[DFT-r2SCAN] α-Al2O3 in R-3c, Cl on O's site next to Ga on Al's site, in its lowest form at each charge (remark: not checked against measurements): lowest of the three principal elastic dipole components, charge -1, Fermi level pinned to the VBM (positive = lattice dilation) = 25.0 eV, middle of the three eigenvalues of the elastic dipole P, charge state q = -1, Fermi level pinned at the VBM, P > 0 for expansion = 43.9 eV, highest principal component of the elastic dipole tensor, P_max (charge state -1, Fermi level at the valence band maximum, positive for expansion of the host) = 50.9 eV